CaSi/c-BN(001)
functional: r²SCAN with HSE06 band edges
remark: this method failed its lab check
Schottky barrier Φn: 2.74 eV
Schottky barrier Φp: 3.04 eV